* Ti2O3(C2O4) (space group C2/m): r²SCAN+rVV10 enthalpy of formation -2.33 eV per atom
* Sc3Cd3CN (space group P3m1), wavelength: 633, thickness: 10: DFT-PBEsol yellowness (b*) -3, chroma C* 3, solar absorption efficiency of a flat surface 36 %, visible light transmittance of a film 10 nm thick 21 %, hyperbolic bandwidth 0.40 eV, reflectance difference between polarizations at 633 nm 2 points
* CaPdH2 (space group P4/mmm): isotropic Eliashberg theory in r²SCAN Tc (isotropic Migdal–Eliashberg) 0.6 K
* Li2CuAlSb2 (space group P-4m2): DFT-HSE06 average volume per atom 20.1 Å³ per atom